Simulation summary

rock-salt yttrium antimonide (Fm-3m, #225), metal: Li by r2SCAN+rVV10 => onset voltage of reduction relative to lithium 0.19 V, gravimetric lithium storage capacity in the initial reduction step 127 mAh/g